First-principles data

Within DFT (LDA), In$_{2}$CuAgPt$_{4}$ (space group P4/mmm) (uniaxial [110] strain of -3%) is found to have a mean atomic volume of 15.3 Å³/atom.